Simulation summary

r²SCAN+U run on manganese rhodium oxide MnRhO3 in R3 finished: density = 6.55 g/cc